At the evGW0@r²SCAN level, Se3Sr (space group P-42_1m) shows a calculated smallest direct gap of 2.511 eV.